At the B3LYP-D4/C-PCM with no outer waters level, aqueous [Fe(CN)2(H2O)4] (octahedral, quintet, ligand bound by 2 C; ligand, in any protonation state: cyanide) shows a highest harmonic frequency of 3831 cm^-1.
According to PBEsol + Landauer transport, 7 F atoms per nm² between two MnP-type NiSi(010) crystals (sequence from the lowest layer up, close-packed atomic rows parallel to each other) (remark: the same calculation in r2SCAN missed its lab check on sharp joins of pure metals; an idealized interface; a lower structure may exist) has a RA product of 2.13 fΩ m², a R̄ of 54.8 % and an area-normalized Landauer conductance of 0.2576 ×10¹⁵ S/m².
According to HSE06-D3(BJ)//r²SCAN+rVV10, the reaction O-SiH2(NEt2)* → O-SiH3* + EtN=CHMe (β-hydride elimination; following O-H* + SiH2(NEt2)2 → O-SiH2(NEt2)* + HNEt2; the grafted Si is bonded to one O of the surface) on OH-covered a-SiO₂ with 4.1 OH nm⁻² (surface supercell of 1.45 nm²) (remark: not checked against measurements; one patch of a glass that a learned potential made) has an energy barrier of 2.76 eV and a reverse barrier height with respect to the products in their adsorbed state of 1.40 eV.
At the LAK on r²SCAN geometries level, an O atom (bonded to 1 In and 3 Zn; 2.74 Å from the defect) at an O vacancy (charge +2; the missing O was bonded to 2 In and 2 Zn; nearest metals Zn at 2.5 Å, Zn at 2.5 Å, In at 2.5 Å, In at 3.0 Å and Zn at 3.1 Å) in In-Ga-Zn oxide (amorphous, 2:1:3 metal atomic ratio) (remark: such values missed their lab check; a learned potential made the glass) shows a ¹⁷O quadrupole coupling constant (C_Q) of -2.85 MHz.
According to r²SCAN, an In atom (neighbours O at 2.12, 2.13, 2.20 and 2.21 Å; nearest metal Zn at 3.02 Å; 1.86 Å from the defect) with the most spin in its sphere at an O vacancy (charge +1; the missing O was bonded to 2 In and 1 Zn; nearest metals In at 1.9 Å, In at 2.0 Å, Zn at 2.1 Å, Zn at 3.4 Å and Zn at 3.4 Å) in amorphous indium zinc oxide with an atomic In:Zn ratio of 1:1 (remark: not checked against measurements; a learned potential made the glass; it may ionize in a larger cell; this method's Ga and In couplings were 30 to 70% too small in two measured radicals; the isotropic part lacks core polarization; this form is never the stable one in HSE06) has an isotropic ¹¹⁵In HFCC of 2938 MHz, a smallest-magnitude eigenvalue of the In-115 hyperfine matrix of 2870 MHz, a ¹¹⁵In HFCC (intermediate-magnitude principal component) of 2872 MHz and a ¹¹⁵In A-tensor principal value (largest by absolute value) of 3073 MHz.
According to RPBE//r²SCAN+rVV10, the reaction H* + H* → H2(g) (recombinative desorption) at neighbouring atoms of two dimers in one row (Si-H and Si-H) on hydrogen-covered silicon (001) 2×1 surface (surface supercell of 2.36 nm²) (remark: r2SCAN+rVV10 missed its lab check on barriers) has an energy barrier of 2.13 eV, a reverse barrier height with respect to the products in their adsorbed state of 0.02 eV and an overall energy barrier including desorption (largest rise from any state to a later one) of 2.13 eV.
According to HSE06 on r²SCAN+rVV10 geometries, Hf₀.₅Zr₀.₅O₂:Si (6.25 cat%) in the monoclinic P21/c phase (-2% biaxial strain relative to the polar phase's (001) plane, lowest-energy orientation for this phase, one Hf₁₅Zr₁₅Si₂O₆₄ SQS cell) (remark: not checked against measurements; the monoclinic phase is strongly distorted) has an energy relative to the polar orthorhombic Pca2_1 film of -61.6 meV per formula unit.
According to r²SCAN, an O atom (bonded to 1 In and 3 Zn; 3.03 Å from the defect) at interstitial H (charge -1; as a hydroxyl; nearest metals In at 2.3 Å, Zn at 2.4 Å, Zn at 2.5 Å, Zn at 2.5 Å and Zn at 2.6 Å) in amorphous In-Zn oxide (In:Zn = 1:5) (remark: not checked against measurements; a learned potential made the glass; metals trap two of the electrons, and in HSE06 such forms are almost never as stable as charge +1; without the cell's charged background, about 0.2 eV higher per unit of positive charge; with the core hole its sign may differ) has an initial-state O 1s core-level shift (CLS) from the mean O binding energy in the defect-free film of 0.40 eV and an initial-state oxygen 1s core-electron binding energy minus that of the same atom without the defect of 0.15 eV.
At the ωB97X-D3(BJ) level, gaseous Si(NMe2)4⁺ (doublet, cation of: tetrakis(dimethylamino)silane) shows an E_ZPE of 9.095 eV.
At the r²SCAN level, interstitial H in a non-crystalline In-Ga-Zn mixed oxide (In:Ga:Zn = 2:3:1 by moles of metal) (174-atom cell, configuration 1, Fermi energy at the conduction band edge, ½H₂ reference) (remark: a learned potential made the glass; not checked against measurements; includes a lasting rearrangement of the glass) shows a minimum E_form over sites (q = -1, hydroxyl next to 2 trapped electrons) of 0.69 eV.
At the r²SCAN level, the Σ3 (110) twist grain boundary in bcc Ta shows a minimum Ta-Ta internuclear distance of 2.81 angstrom.
At the r²SCAN+rVV10 level, strontium-doped wurtzite ZnO (33.3% of cation sites) (no applied stress, one SQS realization with cell contents Zn₃₂Sr₁₆O₄₈, uniformly poled (one domain)) (remark: not checked against measurements; linear only in small strains) shows an elastic tensor component C11 of 101 GPa, an elastic tensor component C12 of 70 GPa, an elastic tensor component C13 of 73 GPa, an elastic tensor component C33 of 114 GPa and an elastic tensor component C44 of 17 GPa.